| Formula | Symmetry | Case | Theory | Result |
|---|---|---|---|---|
| BSe | P3̄m1, #164 | 2D slab, 2 layers | LDA+SOC | hole mass (harmonic mean over directions) 4.805 m_e |
| InSbS | C2/m | - | LDA | hole mass (harmonic mean over directions) 0.541 m_e; shear modulus (Hill average) 11.06 GPa; Young's modulus (Hill average) 28.16 GPa; Poisson's ratio (Hill average) 0.273 |